{"formula": "amorphous In-Ga-Zn-O (In:Ga:Zn = 1:4:1)", "case": "In atom (neighbours O at 2.06, 2.07, 2.13, 2.18 and 2.21 Å; nearest metal Ga at 3.08 Å; 4.65 Å from the defect) at an O vacancy (charge +1; the missing O was bonded to 1 In and 3 Ga; nearest metals Ga at 1.8 Å, Ga at 2.1 Å, Ga at 2.5 Å, In at 2.5 Å and Ga at 3.2 Å)", "xc": "r²SCAN", "remark": "not checked against measurements; a learned potential made the glass; this method's Ga and In couplings were 30 to 70% too small in two measured radicals; the isotropic part lacks core polarization; this form is never the stable one in HSE06", "A_iso(¹¹⁵In) [MHz]": 103, "smallest-magnitude eigenvalue of the In-115 hyperfine matrix [MHz]": 101, "¹¹⁵In hyperfine coupling tensor principal component (intermediate in magnitude) [MHz]": 101, "largest-magnitude principal value of the ¹¹⁵In hyperfine tensor [MHz]": 106}
{"formula": "low-density amorphous structure of InGaZnO4 at 4.75 grams per cubic centimetre", "case": "In atom (neighbours O at 2.06, 2.14, 2.14, 2.17 and 2.26 Å; nearest metal Zn at 3.20 Å; 5.04 Å from the defect) at an O vacancy (charge +1; the missing O was bonded to 1 In, 1 Ga and 1 Zn; nearest metals In at 1.7 Å, Zn at 1.9 Å, Ga at 2.7 Å, Zn at 2.9 Å and Zn at 3.6 Å)", "xc": "LAK on r2SCAN geometries", "remark": "not checked against measurements; a learned potential made the glass; the isotropic part lacks core polarization; this form is never the stable one in HSE06", "A_iso(¹¹⁵In) [MHz]": 133, "smallest-magnitude eigenvalue of the In-115 hyperfine matrix [MHz]": 130, "¹¹⁵In hyperfine coupling tensor principal component (intermediate in magnitude) [MHz]": 130, "largest-magnitude principal value of the ¹¹⁵In hyperfine tensor [MHz]": 139}
{"formula": "amorphous In-Ga-Zn oxide (In:Ga:Zn = 1:1:2)", "case": "In atom (neighbours O at 2.10, 2.12, 2.14, 2.20, 2.23 and 2.27 Å; nearest metal In at 3.07 Å; 4.95 Å from the defect) at an O vacancy (charge +1; the missing O was bonded to 1 Ga and 3 Zn; nearest metals Ga at 1.6 Å, Zn at 2.0 Å, Zn at 2.1 Å, Zn at 2.3 Å and Zn at 3.3 Å)", "xc": "LAK on r2SCAN geometries", "remark": "not checked against measurements; a learned potential made the glass; the isotropic part lacks core polarization; this form is never the stable one in HSE06", "A_iso(¹¹⁵In) [MHz]": 48.5, "smallest-magnitude eigenvalue of the In-115 hyperfine matrix [MHz]": 46.3, "¹¹⁵In hyperfine coupling tensor principal component (intermediate in magnitude) [MHz]": 46.3, "largest-magnitude principal value of the ¹¹⁵In hyperfine tensor [MHz]": 52.9}
{"formula": "amorphous In-Ga-Zn oxide (In:Ga:Zn = 1:1:4)", "case": "In atom (neighbours O at 2.09, 2.11, 2.11, 2.16 and 2.22 Å; nearest metal Zn at 2.96 Å; 4.81 Å from the defect) at an O vacancy holding one H (charge 0; as H on metal; the missing O was bonded to 1 Ga and 2 Zn; nearest metals Ga at 1.8 Å, Zn at 1.9 Å, Zn at 2.1 Å, Zn at 3.2 Å and Zn at 3.2 Å)", "xc": "r²SCAN", "remark": "not checked against measurements; a learned potential made the glass; this method's Ga and In couplings were 30 to 70% too small in two measured radicals; the isotropic part lacks core polarization; this form is never the stable one in HSE06", "A_iso(¹¹⁵In) [MHz]": 86.9, "smallest-magnitude eigenvalue of the In-115 hyperfine matrix [MHz]": 83.9, "¹¹⁵In hyperfine coupling tensor principal component (intermediate in magnitude) [MHz]": 84.3, "largest-magnitude principal value of the ¹¹⁵In hyperfine tensor [MHz]": 92.5}
{"formula": "amorphous In-Ga-Zn-O (In:Ga:Zn = 2:1:1)", "case": "In atom (neighbours O at 2.09, 2.13, 2.15, 2.60 and 2.61 Å; nearest metal Zn at 3.04 Å; 2.01 Å from the defect) with the most spin in its sphere at an O vacancy (charge +1; the missing O was bonded to 2 In and 2 Zn; nearest metals Zn at 1.8 Å, Zn at 1.9 Å, In at 2.0 Å, In at 2.4 Å and Ga at 3.7 Å)", "xc": "LAK on r2SCAN geometries", "remark": "not checked against measurements; a learned potential made the glass; it may ionize in a larger cell; the isotropic part lacks core polarization; this form is never the stable one in HSE06", "A_iso(¹¹⁵In) [MHz]": 1818, "smallest-magnitude eigenvalue of the In-115 hyperfine matrix [MHz]": 1774, "¹¹⁵In hyperfine coupling tensor principal component (intermediate in magnitude) [MHz]": 1778, "largest-magnitude principal value of the ¹¹⁵In hyperfine tensor [MHz]": 1902}
{"formula": "amorphous In-Ga oxide (In:Ga = 1:2)", "case": "In atom (neighbours O at 2.06, 2.10, 2.18, 2.23, 2.32 and 2.33 Å; nearest metal Ga at 2.98 Å; 5.95 Å from the defect) at an O vacancy (charge +1; the missing O was bonded to 4 Ga; nearest metals Ga at 1.9 Å, Ga at 2.3 Å, Ga at 2.3 Å, Ga at 2.4 Å and Ga at 3.2 Å)", "xc": "HSE06 on r2SCAN geometries", "remark": "not checked against measurements; a learned potential made the glass; this method's Ga and In couplings were 30 to 70% too small in two measured radicals; the isotropic part lacks core polarization; this form is never the stable one in HSE06", "A_iso(¹¹⁵In) [MHz]": 17.0, "smallest-magnitude eigenvalue of the In-115 hyperfine matrix [MHz]": 14.3, "¹¹⁵In hyperfine coupling tensor principal component (intermediate in magnitude) [MHz]": 14.9, "largest-magnitude principal value of the ¹¹⁵In hyperfine tensor [MHz]": 21.8}
{"formula": "amorphous In-Ga-Zn-O (In:Ga:Zn = 1:2:1)", "case": "In atom (neighbours O at 2.08, 2.11, 2.12, 2.16 and 2.17 Å; nearest metal Ga at 3.16 Å; 4.88 Å from the defect) at an O vacancy holding one H (charge 0; as H on metal; the missing O was bonded to 1 In and 2 Zn; nearest metals Zn at 1.8 Å, Zn at 1.8 Å, In at 2.6 Å, Ga at 3.3 Å and Ga at 3.7 Å)", "xc": "r²SCAN", "remark": "not checked against measurements; a learned potential made the glass; this method's Ga and In couplings were 30 to 70% too small in two measured radicals; the isotropic part lacks core polarization; this form is never the stable one in HSE06", "A_iso(¹¹⁵In) [MHz]": 70.0, "smallest-magnitude eigenvalue of the In-115 hyperfine matrix [MHz]": 67.0, "¹¹⁵In hyperfine coupling tensor principal component (intermediate in magnitude) [MHz]": 67.8, "largest-magnitude principal value of the ¹¹⁵In hyperfine tensor [MHz]": 75.3}
{"formula": "amorphous indium-zinc oxide (1:5 In:Zn)", "case": "In atom (neighbours O at 2.07, 2.08, 2.10 and 2.26 Å; nearest metal Zn at 2.98 Å; 2.16 Å from the defect) at an O vacancy (charge +1; the missing O was bonded to 3 In; nearest metals In at 1.9 Å, In at 2.2 Å, In at 2.9 Å, Zn at 3.1 Å and Zn at 3.2 Å)", "xc": "r²SCAN", "remark": "not checked against measurements; a learned potential made the glass; it may ionize in a larger cell; this method's Ga and In couplings were 30 to 70% too small in two measured radicals; the isotropic part lacks core polarization; this form is never the stable one in HSE06", "A_iso(¹¹⁵In) [MHz]": 986, "smallest-magnitude eigenvalue of the In-115 hyperfine matrix [MHz]": 940, "¹¹⁵In hyperfine coupling tensor principal component (intermediate in magnitude) [MHz]": 946, "largest-magnitude principal value of the ¹¹⁵In hyperfine tensor [MHz]": 1073}
{"formula": "amorphous indium-zinc oxide (2:1 In:Zn)", "case": "In atom (neighbours O at 2.17, 2.17, 2.21, 2.21, 2.32 and 2.33 Å; H at 2.30 Å; nearest metal Zn at 3.21 Å; 2.3 Å from the defect) at interstitial H (charge 0; as H on metal; nearest metals Zn at 1.7 Å, In at 2.3 Å, Zn at 2.4 Å, Zn at 2.6 Å and In at 3.2 Å)", "xc": "LAK on r2SCAN geometries", "remark": "a learned potential made the glass; the structure isn't a minimum in HSE06; the isotropic part lacks core polarization; this form is never the stable one in HSE06", "A_iso(¹¹⁵In) [MHz]": -96.0, "smallest-magnitude eigenvalue of the In-115 hyperfine matrix [MHz]": -87.0, "¹¹⁵In hyperfine coupling tensor principal component (intermediate in magnitude) [MHz]": -100, "largest-magnitude principal value of the ¹¹⁵In hyperfine tensor [MHz]": -102}
{"formula": "amorphous indium-zinc oxide (1:2 In:Zn)", "case": "In atom (neighbours O at 2.08, 2.08, 2.10 and 2.36 Å; H at 1.96 and 2.10 Å; nearest metal Zn at 2.96 Å; 1.91 Å from the defect) at an O vacancy holding two H (charge +1; as two H on metals; the missing O was bonded to 1 In and 3 Zn; nearest metals Zn at 1.7 Å, In at 1.9 Å, Zn at 2.2 Å, Zn at 2.7 Å and In at 3.2 Å)", "xc": "HSE06 on r2SCAN geometries", "remark": "a learned potential made the glass; this method's Ga and In couplings were 30 to 70% too small in two measured radicals; the isotropic part lacks core polarization; this form is never the stable one in HSE06", "A_iso(¹¹⁵In) [MHz]": -278, "smallest-magnitude eigenvalue of the In-115 hyperfine matrix [MHz]": -256, "¹¹⁵In hyperfine coupling tensor principal component (intermediate in magnitude) [MHz]": -284, "largest-magnitude principal value of the ¹¹⁵In hyperfine tensor [MHz]": -293}
{"formula": "amorphous In-Ga-Zn-O (In:Ga:Zn = 3:2:1)", "case": "In atom (neighbours O at 2.04, 2.05, 2.12 and 2.34 Å; nearest metal Ga at 3.15 Å; 2.19 Å from the defect) at an O vacancy (charge +1; the missing O was bonded to 2 In and 2 Ga; nearest metals Ga at 1.8 Å, Ga at 1.9 Å, In at 2.2 Å, In at 2.4 Å and Ga at 3.5 Å)", "xc": "HSE06 on r2SCAN geometries", "remark": "not checked against measurements; a learned potential made the glass; this method's Ga and In couplings were 30 to 70% too small in two measured radicals; the isotropic part lacks core polarization; this form is never the stable one in HSE06", "A_iso(¹¹⁵In) [MHz]": -30.2, "smallest-magnitude eigenvalue of the In-115 hyperfine matrix [MHz]": -23.4, "¹¹⁵In hyperfine coupling tensor principal component (intermediate in magnitude) [MHz]": -33.4, "largest-magnitude principal value of the ¹¹⁵In hyperfine tensor [MHz]": -33.8}
{"formula": "amorphous indium-zinc oxide (1:3 In:Zn)", "case": "In atom (neighbours O at 2.12, 2.12, 2.15 and 2.36 Å; nearest metal Zn at 2.91 Å; 1.93 Å from the defect) with the most spin in its sphere at an O vacancy (charge +1; the missing O was bonded to 1 In and 3 Zn; nearest metals In at 1.9 Å, Zn at 2.0 Å, Zn at 2.1 Å, Zn at 2.3 Å and Zn at 3.4 Å)", "xc": "LAK on r2SCAN geometries", "remark": "not checked against measurements; a learned potential made the glass; it may ionize in a larger cell; the isotropic part lacks core polarization; this form is never the stable one in HSE06", "A_iso(¹¹⁵In) [MHz]": 3284, "smallest-magnitude eigenvalue of the In-115 hyperfine matrix [MHz]": 3199, "¹¹⁵In hyperfine coupling tensor principal component (intermediate in magnitude) [MHz]": 3204, "largest-magnitude principal value of the ¹¹⁵In hyperfine tensor [MHz]": 3447}
{"formula": "amorphous In-Ga-Zn-O (In:Ga:Zn = 2:1:2)", "case": "In atom (neighbours O at 2.09, 2.12, 2.13, 2.21, 2.23 and 2.46 Å; nearest metal Zn at 2.88 Å; 5.36 Å from the defect) at an O vacancy holding one H (charge 0; as H on metal; the missing O was bonded to 2 In and 1 Ga; nearest metals Ga at 1.6 Å, In at 1.8 Å, In at 3.2 Å, Ga at 3.2 Å and Zn at 3.5 Å)", "xc": "LAK on r2SCAN geometries", "remark": "not checked against measurements; a learned potential made the glass; the isotropic part lacks core polarization; this form is never the stable one in HSE06", "A_iso(¹¹⁵In) [MHz]": 50.7, "smallest-magnitude eigenvalue of the In-115 hyperfine matrix [MHz]": 49.1, "¹¹⁵In hyperfine coupling tensor principal component (intermediate in magnitude) [MHz]": 49.2, "largest-magnitude principal value of the ¹¹⁵In hyperfine tensor [MHz]": 53.8}
{"formula": "amorphous In-Ga-Zn-O (In:Ga:Zn = 1:3:2)", "case": "In atom (neighbours O at 2.06, 2.14, 2.24, 2.27, 2.34 and 2.46 Å; nearest metal Ga at 2.97 Å; 6.35 Å from the defect) at an O vacancy holding one H (charge 0; as H on metal; the missing O was bonded to 2 Ga and 1 Zn; nearest metals Ga at 1.7 Å, Zn at 2.0 Å, Ga at 2.8 Å, Ga at 3.3 Å and Ga at 3.3 Å)", "xc": "r²SCAN", "remark": "not checked against measurements; a learned potential made the glass; it may ionize in a larger cell; this method's Ga and In couplings were 30 to 70% too small in two measured radicals; the isotropic part lacks core polarization; this form is never the stable one in HSE06", "A_iso(¹¹⁵In) [MHz]": 75.8, "smallest-magnitude eigenvalue of the In-115 hyperfine matrix [MHz]": 75.1, "¹¹⁵In hyperfine coupling tensor principal component (intermediate in magnitude) [MHz]": 75.1, "largest-magnitude principal value of the ¹¹⁵In hyperfine tensor [MHz]": 77.2}
{"formula": "amorphous In-Ga-Zn-O (In:Ga:Zn = 4:2:3)", "case": "In atom (neighbours O at 2.12, 2.16, 2.19, 2.20, 2.30 and 2.60 Å; nearest metal In at 3.33 Å; 6.97 Å from the defect) at an O vacancy (charge +1; the missing O was bonded to 2 In and 2 Zn; nearest metals In at 2.0 Å, Zn at 2.2 Å, Zn at 2.6 Å, In at 3.2 Å and In at 3.5 Å)", "xc": "r²SCAN", "remark": "not checked against measurements; a learned potential made the glass; it may ionize in a larger cell; this method's Ga and In couplings were 30 to 70% too small in two measured radicals; the isotropic part lacks core polarization; this form is never the stable one in HSE06", "A_iso(¹¹⁵In) [MHz]": 189, "smallest-magnitude eigenvalue of the In-115 hyperfine matrix [MHz]": 188, "¹¹⁵In hyperfine coupling tensor principal component (intermediate in magnitude) [MHz]": 188, "largest-magnitude principal value of the ¹¹⁵In hyperfine tensor [MHz]": 192}
{"formula": "amorphous In-Ga-Zn-O (In:Ga:Zn = 3:1:1)", "case": "In atom (neighbours O at 2.04, 2.06, 2.12 and 2.21 Å; H at 1.89 Å; nearest metal Zn at 3.01 Å; 1.89 Å from the defect) at interstitial H (charge 0; as H on metal; nearest metals Zn at 1.7 Å, In at 1.9 Å, In at 3.4 Å, In at 3.5 Å and Zn at 3.6 Å)", "xc": "LAK on r2SCAN geometries", "remark": "a learned potential made the glass; the structure isn't a minimum in HSE06; the isotropic part lacks core polarization; this form is never the stable one in HSE06", "A_iso(¹¹⁵In) [MHz]": -29.0, "smallest-magnitude eigenvalue of the In-115 hyperfine matrix [MHz]": 9.0, "¹¹⁵In hyperfine coupling tensor principal component (intermediate in magnitude) [MHz]": -44.0, "largest-magnitude principal value of the ¹¹⁵In hyperfine tensor [MHz]": -53.0}
{"formula": "amorphous In-Ga-Zn oxide (In:Ga:Zn = 4:1:1)", "case": "In atom (neighbours O at 2.03, 2.10, 2.12 and 2.15 Å; nearest metal In at 3.04 Å; 2.24 Å from the defect) at an O vacancy (charge +1; the missing O was bonded to 4 In; nearest metals In at 1.8 Å, In at 2.1 Å, In at 2.2 Å, In at 2.6 Å and In at 3.6 Å)", "xc": "r²SCAN", "remark": "not checked against measurements; a learned potential made the glass; this method's Ga and In couplings were 30 to 70% too small in two measured radicals; the isotropic part lacks core polarization; this form is never the stable one in HSE06", "A_iso(¹¹⁵In) [MHz]": 148, "smallest-magnitude eigenvalue of the In-115 hyperfine matrix [MHz]": 137, "¹¹⁵In hyperfine coupling tensor principal component (intermediate in magnitude) [MHz]": 138, "largest-magnitude principal value of the ¹¹⁵In hyperfine tensor [MHz]": 169}
{"formula": "amorphous In-Ga-Zn oxide (In:Ga:Zn = 5:1:3)", "case": "In atom (neighbours O at 2.04, 2.07, 2.12 and 2.17 Å; nearest metal Zn at 2.95 Å; 2.57 Å from the defect) at an O vacancy (charge +1; the missing O was bonded to 4 In; nearest metals In at 2.0 Å, In at 2.3 Å, In at 2.4 Å, In at 2.6 Å and In at 3.7 Å)", "xc": "r²SCAN", "remark": "not checked against measurements; a learned potential made the glass; it may ionize in a larger cell; this method's Ga and In couplings were 30 to 70% too small in two measured radicals; the isotropic part lacks core polarization; this form is never the stable one in HSE06", "A_iso(¹¹⁵In) [MHz]": 67.9, "smallest-magnitude eigenvalue of the In-115 hyperfine matrix [MHz]": 66.0, "¹¹⁵In hyperfine coupling tensor principal component (intermediate in magnitude) [MHz]": 66.2, "largest-magnitude principal value of the ¹¹⁵In hyperfine tensor [MHz]": 71.6}
{"formula": "amorphous In-Ga-Zn oxide (In:Ga:Zn = 3:1:2)", "case": "In atom (neighbours O at 2.07, 2.13, 2.17, 2.17, 2.46 and 2.61 Å; nearest metal In at 3.27 Å; 4.53 Å from the defect) at interstitial H (charge 0; as H on metal; nearest metals Zn at 1.7 Å, Zn at 1.8 Å, Zn at 3.0 Å, In at 3.6 Å and In at 3.7 Å)", "xc": "r²SCAN", "remark": "a learned potential made the glass; the structure isn't a minimum in HSE06; this method's Ga and In couplings were 30 to 70% too small in two measured radicals; the isotropic part lacks core polarization; this form is never the stable one in HSE06", "A_iso(¹¹⁵In) [MHz]": -51.6, "smallest-magnitude eigenvalue of the In-115 hyperfine matrix [MHz]": -50.1, "¹¹⁵In hyperfine coupling tensor principal component (intermediate in magnitude) [MHz]": -51.7, "largest-magnitude principal value of the ¹¹⁵In hyperfine tensor [MHz]": -52.8}
{"formula": "amorphous In-Ga-Zn oxide (In:Ga:Zn = 2:3:1)", "case": "In atom (neighbours O at 2.12, 2.15, 2.17, 2.21 and 2.38 Å; H at 2.08 Å; nearest metal Ga at 2.92 Å; 2.08 Å from the defect) at an O vacancy holding one H (charge 0; as H on metal; the missing O was bonded to 2 In, 1 Ga and 1 Zn; nearest metals In at 1.9 Å, In at 2.0 Å, In at 2.6 Å, In at 2.8 Å and Ga at 3.4 Å)", "xc": "r²SCAN", "remark": "not checked against measurements; a learned potential made the glass; this method's Ga and In couplings were 30 to 70% too small in two measured radicals; the isotropic part lacks core polarization; this form is never the stable one in HSE06", "A_iso(¹¹⁵In) [MHz]": 46.3, "smallest-magnitude eigenvalue of the In-115 hyperfine matrix [MHz]": 45.5, "¹¹⁵In hyperfine coupling tensor principal component (intermediate in magnitude) [MHz]": 45.6, "largest-magnitude principal value of the ¹¹⁵In hyperfine tensor [MHz]": 47.9}
{"formula": "amorphous In-Ga-Zn-O (In:Ga:Zn = 2:1:3)", "case": "In atom (neighbours O at 2.11, 2.13, 2.16 and 2.18 Å; nearest metal Zn at 3.03 Å; 5.76 Å from the defect) at an O vacancy (charge +1; the missing O was bonded to 2 In, 1 Ga and 1 Zn; nearest metals In at 2.4 Å, In at 2.4 Å, Zn at 2.5 Å, Ga at 2.7 Å and Ga at 3.2 Å)", "xc": "LAK on r2SCAN geometries", "remark": "not checked against measurements; a learned potential made the glass; it may ionize in a larger cell; the isotropic part lacks core polarization; this form is never the stable one in HSE06", "A_iso(¹¹⁵In) [MHz]": 1593, "smallest-magnitude eigenvalue of the In-115 hyperfine matrix [MHz]": 1536, "¹¹⁵In hyperfine coupling tensor principal component (intermediate in magnitude) [MHz]": 1539, "largest-magnitude principal value of the ¹¹⁵In hyperfine tensor [MHz]": 1703}
{"formula": "amorphous indium-gallium oxide (1:1 In:Ga)", "case": "In atom (neighbours O at 2.07, 2.19, 2.22 and 2.60 Å; nearest metal Ga at 2.89 Å; 3.34 Å from the defect) with the most spin in its sphere at an O vacancy holding one H (charge 0; as H on metal; the missing O was bonded to 3 In; nearest metals In at 1.9 Å, In at 2.1 Å, Ga at 3.2 Å, In at 3.3 Å and In at 3.5 Å)", "xc": "HSE06 on r2SCAN geometries", "remark": "not checked against measurements; a learned potential made the glass; it may ionize in a larger cell; this method's Ga and In couplings were 30 to 70% too small in two measured radicals; the isotropic part lacks core polarization; this form is never the stable one in HSE06", "A_iso(¹¹⁵In) [MHz]": 8359, "smallest-magnitude eigenvalue of the In-115 hyperfine matrix [MHz]": 8287, "¹¹⁵In hyperfine coupling tensor principal component (intermediate in magnitude) [MHz]": 8289, "largest-magnitude principal value of the ¹¹⁵In hyperfine tensor [MHz]": 8500}
{"formula": "amorphous In-Zn oxide (In:Zn = 1:1)", "case": "In atom (neighbours O at 2.06, 2.08, 2.15, 2.31 and 2.35 Å; nearest metal Zn at 2.94 Å; 5.23 Å from the defect) at an O vacancy (charge +1; the missing O was bonded to 2 In and 3 Zn; nearest metals Zn at 1.9 Å, In at 2.2 Å, Zn at 2.4 Å, Zn at 2.6 Å and In at 2.6 Å)", "xc": "r²SCAN", "remark": "not checked against measurements; a learned potential made the glass; it may ionize in a larger cell; this method's Ga and In couplings were 30 to 70% too small in two measured radicals; the isotropic part lacks core polarization; this form is never the stable one in HSE06", "A_iso(¹¹⁵In) [MHz]": 77.9, "smallest-magnitude eigenvalue of the In-115 hyperfine matrix [MHz]": 76.9, "¹¹⁵In hyperfine coupling tensor principal component (intermediate in magnitude) [MHz]": 77.3, "largest-magnitude principal value of the ¹¹⁵In hyperfine tensor [MHz]": 79.6}